Calculated properties

Q: What does GGA-PBEsol give for PbCaS2 (R-3m)?
A: The volume is 24.2 Å³/atom.

Task: estimate the WC result for Ni7Ge (Fm-3m).
Answer: magnetic moment 0.30 μB/atom

Task: estimate the PET-OMAD-S (machine-learned potential) result for Ga2Al3P2Sb3 (R3m) (pressurized to 6 GPa) (remark: without LO-TO splitting).
Answer: highest zone-center phonon 418 cm-1

Q: What does PET-OMAD-S (machine-learned potential) give for Ca3AlO (Pm-3m)?
A: The bulk modulus is 53 GPa.

Q: What does DFT-LDA give for AgLi2LaP2 (P-3m1) (under uniaxial strain of -1.5% in the [0001] direction)?
A: The volume is 16.8 Å³/atom.

Task: estimate the PBEsol+D3(BJ) result for LaLuAg2Cu2Zn6 (Imm2) (remark: doubtful: it includes the strain energy of another functional's geometry).
Answer: energy of mixing from LaAgCuZn3 and LuAgCuZn3 in the P-6m2 structure 7.318 meV/atom

Task: estimate the PET-OMAD-S (machine-learned potential) result for In4Ga2AsP3Sb2 (P1).
Answer: volume 26.6 Å³/atom

Q: What does rVV10 give for Sn2Ge2STe2Se (Pm)?
A: The volume is 29.2 Å³/atom.

Task: estimate the HSE03 result for TiPt2Ge3 (Pm) (on the lattice of HfPt2Ge3).
Answer: theoretical band gap 0.00 eV

Task: estimate the GGA-PBEsol result for lithium triniobate (Cm) (remark: doubtful).
Answer: hole mass (harmonic mean over directions) 4.011 m_e

Q: What does HSE06 hybrid DFT give for Ga3AlN3P (P3m1)?
A: The theoretical band gap is 0.00 eV.

Task: estimate the GGA-PBEsol result for Sc2TiSnO7 (Cm).
Answer: lowest optical phonon at the zone centre (negative if imaginary) 80.72 cm⁻¹, mean electronic relative permittivity 4.217 and long-wavelength refractive index (mean over directions) 2.054